First-principles data

## second transition state for cleavage of the Ge–Si bond in the SiGe cluster model GeH(GeH3)(SiH3)-SiH3 by OH⁻ in water, 3 further explicit waters, etchant at 1 mol/L, direct path with no adduct; at this point: H transfer
ωB97M-V/SMD//B3LYP-D4 results
intrinsic atomic orbital (IAO) charge on the Ge center: 0.51 e
IAO charge q(Si) of the leaving atom: 0.03 e

## the second transition state in the aqueous cleavage of the Ge-H bond of GeH(GeH3)2-H (a cluster model of germanium) by OH⁻, 4 further explicit waters, etchant at 1 mol/L, direct path with no adduct; at this point: H transfer
ωB97M-V/SMD//B3LYP-D4 results
intrinsic atomic orbital (IAO) charge on the Ge center: 0.56 e
IAO charge q(H) of the leaving atom: -0.42 e

## fourth intermediate in the aqueous oxidation of the Ge-Sn bond of GeF3-SnH3 (a cluster model of GeSn) by peracetic acid, 3 further explicit waters, etchant at 1 mol/L, multistep oxidation; at this point: with the bond broken and nothing in its place
ωB97M-V/SMD//B3LYP-D4 results
intrinsic atomic orbital (IAO) charge on the Ge center: 1.00 e
IAO charge q(Sn) of the leaving atom: 1.03 e

## second intermediate in the aqueous oxidation of the Ge-Si bond of Ge(SiH3)F2-SiH3 (a cluster model of SiGe) by HO2⁻, 3 further explicit waters, etchant at 1 mol/L, multistep oxidation; at this point: with the bond broken and nothing in its place
ωB97M-V/SMD//B3LYP-D4 results
intrinsic atomic orbital (IAO) charge on the Ge center: 0.52 e
IAO charge q(Si) of the leaving atom: 1.00 e

## third transition state in the aqueous cleavage of the Ge-Si bond of GeH(SiH3)F-SiH3 (a cluster model of SiGe) by water, 3 further explicit waters, in pure water, associative path; at this point: 2 H transfers
ωB97M-V/SMD//B3LYP-D4 results
intrinsic atomic orbital (IAO) charge on the Ge center: 1.04 e
IAO charge q(Si) of the leaving atom: -0.04 e

## fourth transition state in the aqueous cleavage of the Ge-Ge bond of GeHF2-GeH3 (a cluster model of germanium) by HF2⁻, 3 further explicit waters, etchant at 1 mol/L, associative path; at this point: 2 H transfers
ωB97M-V/SMD//B3LYP-D4 results
intrinsic atomic orbital (IAO) charge on the Ge center: 1.64 e
IAO charge q(Ge) of the leaving atom: -0.31 e

## intermediate that forms as the OH⁻ ion splits the Ge–Si bond of an aqueous GeH2(SiH3)-SiH3 cluster used to model SiGe, 3 further explicit waters, etchant at 1 mol/L, direct path with no adduct; at this point: with the bond broken and a new group on the center
ωB97M-V/SMD//B3LYP-D4 results
intrinsic atomic orbital (IAO) charge on the Ge center: 0.63 e
IAO charge q(Si) of the leaving atom: -0.27 e
Wiberg bond order of the new Ge–O bond: 0.72

## third transition state in the aqueous cleavage of the Ge-Ge bond of Ge(GeH3)(OH)2-GeH3 (a cluster model of germanium) by HF with H3O⁺, 3 further explicit waters, etchant at 1 mol/L, its parts already together, associative path; at this point: 2 H transfers
ωB97M-V/SMD//B3LYP-D4 results
intrinsic atomic orbital (IAO) charge on the Ge center: 1.39 e
IAO charge q(Ge) of the leaving atom: -0.27 e